ωB97M-V/SMD//B3LYP-D4 run on TS2 for aqueous Ga–As hydrolysis of Ga(OH)₂(H₂O)-AsH₂ (GaAs cluster model) by H2O, 1 further explicit water, in pure water, hydrolysis; at this point: Ga-O forms and Ga-As breaks finished: Wiberg bond order between the central Ga and the leaving As = 0.60, IAO charge on the leaving As = 0.36 e, Ga-O Wiberg bond order (forming bond) = 0.12